{"formula": "low-cristobalite SiO₂(101) carrying 4.9 single (Q³) SiOH groups per 100 Å²", "case": "reaction O-H* + AlH3(NEtMe2) → O-AlH2(NEtMe2)* + H2 (first ligand exchange), calculated in a cell of 1.63 square nanometers", "xc": "r²SCAN+rVV10", "zero-point energy correction to the activation barrier from the adsorbed state [eV]": -0.02, "zero-point energy of the transition state relative to that of the isolated reactants [eV]": 0.00, "ΔZPE_ads (pre-reaction state) [eV]": 0.02, "zero-point vibrational energy (ZPVE) correction to the energy of reaction, from separated reactants to separated products [eV]": -0.17}
{"formula": "hydroxylated α-Al₂O₃(0001), with 15.3 bridging OH per nm²", "case": "reaction O-H* + In(NMe2)3 → O-In(NMe2)2* + HNMe2 (first ligand exchange), calculated in a cell of 1.37 square nanometers", "xc": "r²SCAN+rVV10", "zero-point energy correction to the activation barrier from the adsorbed state [eV]": -0.11, "zero-point energy of the transition state relative to that of the isolated reactants [eV]": -0.07, "ΔZPE_ads (pre-reaction state) [eV]": 0.04, "zero-point vibrational energy (ZPVE) correction to the energy of reaction, from separated reactants to separated products [eV]": 0.01}
{"formula": "Si0.5Ge0.5(100)-(2×1), with one F on each dimer atom", "case": "etch step F(g) → F (on the site's own Si), with the surface's Si-Si parted (the first reaction of F• near the Si-Ge dimer bond of (*GeF)(*Si)2SiF), at a site where one Si atom starts bonded to F at 1.59, Si at 2.35, Si at 2.36, Ge at 2.47 Å, 1.22 nm² cell", "xc": "r²SCAN+rVV10", "remark": "its electronic state is in doubt; one random arrangement of the alloy; the etchant has already bound at the start; the saddle may be that of another motion", "zero-point correction to the activation barrier (from an intermediate) [eV]": -0.03, "zero-point correction to the apparent activation barrier, measured from the separated reactants [eV]": 0.02}
{"formula": "otherwise Cl-covered Si(001)-2×1", "case": "reaction P(SiH3)3(g) → P(SiH3)2* + SiH3* (dissociative adsorption) at the two atoms of one dimer (bare Si and bare Si), 2.36 nm² cell", "xc": "r²SCAN+rVV10", "zero-point energy correction to the activation barrier from the adsorbed state [eV]": -0.02, "zero-point energy of the transition state relative to that of the isolated reactants [eV]": 0.07, "ΔZPE_ads (pre-reaction state) [eV]": 0.09, "ZPE correction to the reaction energy, separated reactants to product [eV]": 0.08}
{"formula": "β-Si3N4(0001) with 6.0 NH2 and 6.0 NH per nm²", "case": "etch step (*N)2(*NH)Si(OH) + HCl(g) → (*N)2(*NH)SiCl + H2O(g) (HCl replacing OH), 1.50 nm² cell", "xc": "r²SCAN+rVV10", "remark": "a proton is already shared or passed in the adsorbed state", "ZPE correction to the activation energy from the adsorbed state [eV]": -0.04, "vibrational zero-point correction to ΔE_ads of the unreacted molecule [eV]": 0.15}
{"formula": "β2 phase of the otherwise clean GaAs(001)-(2×4) surface", "case": "reaction SiH3* → SiH2* + H* (decomposition of an adsorbed fragment; the group's H moves to a surface As atom that is three or more bonds from its site, and its Si atom bonds to a surface Ga atom that is two bonds from its site) at a threefold atom at the trench's edge and the dimer atom that it bears (Ga-SiH3 and As-H), cell cross-section 2.55 nm² parallel to the surface", "xc": "r²SCAN+rVV10", "zero-point vibrational energy correction to the barrier height [eV]": -0.10, "ΔZPE of reaction [eV]": 0.00}
{"formula": "Ge(111):H (1 H per top Ge)", "case": "etch step (*Ge)GeF3 + H2O(g) → *GeH + GeF3(OH)(g) (H2O breaking the last Ge-Ge back bond; once the site has reacted with 2 HF), computational cell spanning 1.25 nm² in the surface plane", "xc": "r²SCAN+rVV10", "ZPE correction to the activation energy from the adsorbed state [eV]": -0.17, "ZPE(TS) − ZPE(separated reactants) [eV]": -0.12, "vibrational zero-point correction to ΔE_ads of the unreacted molecule [eV]": 0.06}
{"formula": "otherwise H-covered 4H-SiC(000-1)", "case": "reaction SiF4(g) → SiF3* + F* (dissociative adsorption) at two neighbouring top atoms (bare C and bare C), 0.98 nm² cell", "xc": "r²SCAN+rVV10", "remark": "its electronic state is in doubt", "zero-point energy correction to the activation energy from the adsorbed state [eV]": -0.03, "ΔZPE of the transition state relative to the separated reactants [eV]": -0.02}